{"compound": "Ge dangling bond (backed by two Si and one Ge) with added OH near the interface of SiO2 on relaxed Si0.5Ge0.5(001)", "system": "distance from interface 2 into the Si0.5Ge0.5: 0.5 Å", "method": "HISS", "remark": "one site in one model; one charge is only metastable; a lower structure may be missing; the passivant doesn't stay bonded at the defect; the defect moves or rebonds away from this site; its rebonding leaves an atom further out short of a bond; its depth differs with its charge; the same calculation in HSE06 missed its lab check", "E(0/-1) − EV, with EV of Si0.5Ge0.5 [eV]": 1.81}
{"compound": "In-Ga-O in the amorphous phase (In:Ga at. ratio 1:1)", "system": "O atom (bonded to 2 In and 2 Ga; to 2 In and 1 Ga without the defect; 3.67 Å from the defect) at interstitial H (charge -1; as H on metal; nearest metals In at 1.8 Å, In at 2.2 Å, In at 2.5 Å, Ga at 3.0 Å and Ga at 3.2 Å)", "method": "LAK on r2SCAN geometries", "remark": "such values missed their lab check; a learned potential made the glass; usually not the lowest form at this charge", "¹⁷O quadrupolar coupling constant C_Q [MHz]": 2.90}
{"compound": "N replacing O near the interface of an amorphous Al2O3 layer on amorphous InGaZnO4", "system": "2.5 Å from interface 1 on the amorphous InGaZnO4 side", "method": "r2SCAN meta-GGA", "remark": "one site in one model; a metastable level in HSE06; the glass itself may hold the carrier; includes a wider rearrangement of the stack; the same calculation in HSE06 missed its lab check", "Fermi level above the amorphous InGaZnO4 VBM at which charge states +5 and +4 have equal formation energy [eV]": 1.30}
{"compound": "aqueous [WO2F(OH)3]³⁻ ion", "system": "spin doublet, distorted octahedral coordination", "method": "ωB97M-V/SMD//B3LYP-D4 with no outer waters", "E_HOMO [eV]": -5.466, "energy of the lowest unoccupied molecular orbital (which may be diffuse) [eV]": 1.108, "continuum-model energy of solvation [kJ/mol]": -1963.9, "dipole moment about the center of mass [D]": 5.46}
{"compound": "amorphous In-Ga-Zn-O (In:Ga:Zn = 2:3:1)", "system": "Ga atom (bonded to 5 O; to 6 O without the defect; 2.52 Å from the defect) at an O vacancy holding two H (charge 0; as two H on metals; the missing O was bonded to 1 In and 2 Ga; nearest metals Ga at 2.0 Å, In at 2.1 Å, Ga at 2.5 Å, In at 3.0 Å and Ga at 3.4 Å)", "method": "r2SCAN meta-GGA", "remark": "not checked against measurements; a learned potential made the glass; with the core hole its sign may differ", "Ga 1s binding energy shift without final-state effects, relative to the Ga average in the defect-free film [eV]": 0.03, "Ga 1s binding energy shift in the initial-state approximation, relative to the same atom without the defect [eV]": 0.17}
{"compound": "CH3O adlayer on Al-terminated Ni2Al3(10-11)", "system": "periodic surface cell of 1.21 square nanometres", "method": "rev-vdW-DF2", "work function Φ at 5.8 nm⁻² [eV]": 2.98, "average Bader charge per adsorbate at a coverage of 5.8 nm⁻² [e]": -0.92}
{"compound": "Si(111) with every top Si atom bearing a single H", "system": "etch step (*Si)SiF3 + F(g) → *Si• + SiF4(g) (F• breaking the last Si-Si back bond), in-plane supercell area: 1.15 nm2", "method": "RPBE//r2SCAN+rVV10", "remark": "r2SCAN+rVV10 missed its lab check on barriers; its electronic state is in doubt; no saddle was found; semilocal DFT tends to lower or remove radicals' barriers", "overall activation barrier including product desorption (maximum energy increase from any state to a subsequent one) [eV]": 0.00}
{"compound": "gas-phase abstraction pathway from In(CH3)3 + CF3 to In(CH2)(CH3)2 + CHF3", "method": "ωB97X-D3(BJ)", "entropy of the doublet transition state relative to the separated reactants at 298 K and 1 bar [J/(mol K)]": -163.0, "ZPVE term in the enthalpy barrier for the doublet channel with respect to infinitely separated reactants [kJ/mol]": -9.7}
{"compound": "In-Ga-O in the amorphous phase (In:Ga at. ratio 1:2)", "system": "O atom (bonded to 1 In and 2 Ga; 3.32 Å from the defect) at interstitial H (charge +1; as a hydroxyl; nearest metals Ga at 2.3 Å, Ga at 2.5 Å, Ga at 2.6 Å, In at 2.8 Å and In at 2.9 Å)", "method": "r2SCAN meta-GGA", "remark": "such values missed their lab check; a learned potential made the glass", "¹⁷O quadrupolar coupling constant C_Q [MHz]": 5.94, "EFG tensor asymmetry": 0.37}
{"compound": "the reaction TiF4* → TiF3* + F* on Al-terminated γ-TiAl(110) precovered with 6.6 C2H5 per nm²", "system": "1.37 nm² cell", "method": "harmonic transition-state theory on rev-vdW-DF2", "remark": "this method missed its lab check on clean surfaces' barriers; the surface itself rearranges; the layer rearranges into a higher form than its reference, and a lower one may exist; may include a further rebuilding of the surface; may be too fast, as any rise to the separated fragments isn't counted", "log10 of the forward rate constant in s⁻¹ at 200 °C": 10.9, "log10 of the forward rate constant in s⁻¹ at 300 °C": 11.3, "log10 of the forward rate constant in s⁻¹ at 400 °C": 11.5}
{"compound": "zinc-blende GaAs", "space_group": "F-43m", "system": "B on Ga's site next to Ga on As's site, charge -1, spin 1/2, about Cs symmetry, nucleus: As with 4 Ga at 2.46 Å, 8.01 Å from the atom with the most spin, mean of 2 alike", "method": "r2SCAN on HSE06 geometries", "remark": "the isotropic part lacks core polarization; in a test radical the isotropic part was over 25% off the all-electron value", "isotropic hyperfine coupling to arsenic-75 [MHz]": 18.1, "⁷⁵As anisotropic hyperfine constant b (A∥ = a + 2b) [MHz]": 8.77}
{"compound": "Sn substituting for Co at the coincidence interface of Si-terminated CoSi2(111) with β-Si3N4(0001)", "system": "one solute per 0.49 nm² of interface, lattice-matched at 4:1 surface cells with a 0° twist, mismatch strain of -1.2% and -1.2% taken up by Si3N4", "method": "RPBE", "remark": "not checked against measurements; an idealized interface, with no sites tried inside the Si3N4; depends on the coverage, as the cell is narrow", "minimum segregation energy over all sites, relative to a substitutional site in bulk CoSi2 (negative if bound) [eV]": -1.47}
{"compound": "monoclinic HfO2", "space_group": "P21/c", "system": "N on O's site next to interstitial Cu, charge +2, on the O site with 3 Hf at 2.04 to 2.14 Å, atom: N with 1 Cu at 1.84 Å and 3 Hf at 2.15 to 2.20 Å, part of the defect", "method": "PBEsol ΔSCF on r2SCAN geometries", "remark": "such values missed their lab check", "N 1s core-level binding energy shift relative to substitutional N on the O site in charge state -1 [eV]": 1.39}
{"compound": "beta-silicon nitride", "system": "Tc incorporated on the Si sublattice, total spin moment of 0 μB in the -1 charge state and 1 μB in the -2 charge state", "method": "HISS", "ΔQ (-1/-2) [amu^½ Å]": 2.17, "ΔR_max between charge states -1 and -2 [Å]": 0.20}
{"compound": "freestanding (001)-oriented antipolar Pbca Hf0.5Zr0.5O2 thin film with a thickness of 6 cation layers", "system": "indexing cell 10.0 × 5.2 × 5.1 Å, Hf–Zr alternating-plane order, bare faces, 1 Sr-for-Hf and 1 O vacancy per 53 Å² cell, dopants in the surface cation layer", "method": "r2SCAN+rVV10", "remark": "not checked against measurements", "mean effective coordination number (ECoN) of Sr": 3.9, "average length of the bonds formed by strontium [Å]": 2.448, "avg. Sr partial charge (Bader) [e]": 1.66, "shortest Sr–V_O distance [Å]": 2.33, "mean bond-vector change far from the dopant atoms [Å]": 0.03}
{"compound": "clean TiN(100)", "system": "F atom (bonded to Ta, and to Ti of the surface; one of 4 alike) of intact adsorbed TaF5, at a coverage of 0.86/nm²", "method": "r2SCAN ΔSCF on r2SCAN+rVV10 geometries", "remark": "its lab check passed, but had no case like this", "F 1s core-level binding energy relative to EF (calibrated against one experimental peak) [eV]": 685.91}
{"compound": "TS-4 in the aqueous HF etching of silicon nitride, modelled as Si-N bond cleavage in the SiF3-N(SiH3)2 cluster", "system": "6 further explicit waters, etchant at 1 mol/L, associative path; at this point: H transfer", "method": "ωB97M-V/SMD//B3LYP-D4", "bond order (Wiberg) of the Si–N linkage to the departing fragment": 0.39, "charge of the central Si in Knizia's intrinsic atomic orbital scheme [e]": 1.95, "IAO partial charge of the leaving nitrogen atom [e]": -1.10}
{"compound": "F on O's site in amorphous In-Ga-Zn oxide (In:Ga:Zn = 3:1:1)", "system": "at an O site originally bonded to Zn at 1.91 Å, In at 2.02 Å, In at 2.03 Å", "method": "r2SCAN meta-GGA", "remark": "a learned potential made the glass; not checked against measurements; one site in one model", "Fermi level, counted upwards from the conduction band minimum, at which the ion takes two electrons and parts into a neutral O vacancy and a distant ion (charge +1) [eV]": 0.55}
{"compound": "amorphous In-Ga-Zn-O (In:Ga:Zn = 4:1:1)", "system": "O atom (bonded to 4 In; 3.06 Å from the defect) at an O vacancy holding one H (charge -1; as H on metal; the missing O was bonded to 4 In; nearest metals In at 1.6 Å, In at 2.0 Å, In at 2.3 Å, In at 2.7 Å and In at 3.8 Å)", "method": "LAK on r2SCAN geometries", "remark": "such values missed their lab check; a learned potential made the glass; it may ionize in a larger cell; metals trap two of the electrons, and in HSE06 such forms are almost never as stable as charge +1", "¹⁷O quadrupolar coupling constant C_Q [MHz]": 1.95}
{"compound": "low quartz (silicon dioxide)", "system": "interstitial H complexed with P incorporated on the Si sublattice, total spin moment of 0 μB in the +2 charge state and 1 μB in the +1 charge state", "method": "HISS", "remark": "it has rearranged away from the named sites; one charge is never the lowest (negative U); the pair isn't bound at some charges; such values missed their lab check", "relaxation energy in charge state +2, from the equilibrium geometry of charge state +1 [eV]": 5.05}
{"compound": "amorphous In-Ga-Zn-O (In:Ga:Zn = 2:1:3)", "system": "O atom (bonded to 2 In, 1 Ga and 1 Zn; 3.75 Å from the defect) at interstitial H (charge -1; as H on metal; nearest metals Zn at 1.7 Å, In at 1.8 Å, Zn at 2.7 Å, Zn at 2.8 Å and Zn at 3.0 Å)", "method": "HSE06 on r2SCAN geometries", "remark": "such values missed their lab check; a learned potential made the glass; usually not the lowest form at this charge; includes a lasting rearrangement of the glass", "¹⁷O quadrupolar coupling constant C_Q [MHz]": 3.36}
{"compound": "amorphous In-Ga-Zn-O (In:Ga:Zn = 1:3:2)", "system": "O atom (bonded to 3 Ga and 1 Zn; 3.07 Å from the defect) at an O vacancy holding one H (charge +1; as H on metal; the missing O was bonded to 1 Ga and 3 Zn; nearest metals Zn at 1.9 Å, Zn at 1.9 Å, Ga at 2.4 Å, Zn at 3.0 Å and Ga at 3.4 Å)", "method": "HSE06 on r2SCAN geometries", "remark": "such values missed their lab check; a learned potential made the glass", "¹⁷O quadrupolar coupling constant C_Q [MHz]": 2.44}
{"compound": "Si at the Σ7 (321)[-111] symmetric tilt grain boundary in bcc W", "system": "one solute atom per 0.94 nm²", "method": "r2SCAN meta-GGA", "remark": "not checked against measurements", "ΔE_seg,FS from substitutional bulk W, solute in as-cleaved position, negative if bound [eV]": -1.52}
{"compound": "ZnInGaO4 (indium gallium zinc oxide)", "space_group": "R3m", "system": "Hf incorporated on the In sublattice, ordered model, q = +1, n_def = 1×10²⁰ cm⁻³, without phonon-carrier scattering", "method": "HSE06 (partly with r2SCAN force constants) + T-matrix and Boltzmann transport", "remark": "the same calculation in r2SCAN missed its lab check on dopants that give free carriers; the defect's scattering is probably a little low; the real, disordered material conducts heat much less well", "mean phonon-defect scattering rate at 0.5 THz (force-constant perturbation only) [ns⁻¹]": 0.0039, "mean phonon-defect scattering rate at 1 THz (force-constant perturbation only) [ns⁻¹]": 0.058, "mean phonon-defect scattering rate at 1.5 THz (force-constant perturbation only) [ns⁻¹]": 0.40, "mean phonon-defect scattering rate at 2 THz (force-constant perturbation only) [ns⁻¹]": 12}